Calculated properties

Calculations on MgNi4O8 (space group R-3m, no. 166) (temperature: 600 K) with r2SCAN+U yield an intragrain lattice thermal conductivity along a for a grain size of 100 nm of 12 W/(m K), a b-axis κph within one 100 nm crystallite of 12 W/(m K) and a phonon thermal conductivity in the c direction inside one 100 nm grain of 4.0 W/(m K).
With r²SCAN, we obtain for dolomite-type B2CaO6Sn (temperature: 300 K) an intragrain lattice thermal conductivity along a for a grain size of 100 nm of 8.2 W/(m K), a b-axis κph within one 100 nm crystallite of 8.2 W/(m K) and a phonon thermal conductivity in the c direction inside one 100 nm grain of 4.2 W/(m K).